DFT results

When Mo3O [P-31c] (at 4.5 GPa) is calculated with MS2, the electronic DOS in a window of about ±0.4 eV centered on the Fermi energy is 0.772 states/eV per atom.
We ran DFT-PBE on Ta$_2$Fe$_4$O$_9$ [P$\bar{3}$c1, no. 165] (+1.5% biaxial strain in the (0001) plane) and found that its electronic DOS in a window of about ±0.4 eV centered on the Fermi energy is 0.525 states/eV per atom, its near-E$_F$ spin polarization is -99.93 %, its maximum atom-resolved spin moment is 3.602 Bohr magnetons, its strain energy is 3.591 meV per atom and its avg. in-plane stress (+ = tension) is 3.559 GPa.